Simulation summary

Calculations on interstitial carbon near the 4H-SiC(1-100)/SiO2 interface (0.9 Å into the 4H-SiC from interface 1, bonded to 3 C at charge +2, bonded to 3 C + 1 Si at charge -4) with DFT-r2SCAN (remark: one site in one model; a metastable level in HSE06; includes a wider rearrangement of the stack; the defect moves or rebonds away from this site; not converged with the cell's size; an unsure charge correction; the same calculation in HSE06 missed its lab check) yield a transition level above valence band of 4H-SiC (-1/-2) of 0.89 eV.